Computed values

According to DFT-r2SCAN, MgRbBO3 in #198 has an energy offset between the first and second valence bands of 0.00 eV.